{"compound": "ZrO2", "space_group": "P42/nmc", "system": "Cu on Zr's site", "method": "r2SCAN", "remark": "the spin is unsure; this charge state isn't settled", "local moment on the Cu atom (charge +6, in its PAW sphere) [μB]": 0.01, "local moment on the Cu atom (charge -2, in its PAW sphere) [μB]": 0.68}